First-principles data

AM05 gives Mg3CdZr4Zn4 (space group I4mm) (remark: doubtful: it includes the strain energy of another functional's geometry) a ΔE_mix vs. P4/nmm MgZrZn and P4/nmm CdZrZn of -16.08 meV per atom.